First-principles data

## C interstitial inside the layer of free-standing monolayer 2H-WSe$_2$
rev-vdW-DF2 results
remark: the same atoms are lower as another defect; not checked against measurements
binding energy of the free neutral atom to the sheet (positive if bound): 4.37 eV

## C adatom on free-standing monolayer 2H-WS$_2$
r²SCAN+rVV10 results
remark: the same atoms are lower as another defect; not checked against measurements
binding energy of the free neutral atom to the sheet (positive if bound): 1.76 eV

## O adatom on free-standing monolayer 2H-MoS$_2$
r²SCAN+rVV10 results
remark: not checked against measurements
binding energy of the free neutral atom to the sheet (positive if bound): 3.40 eV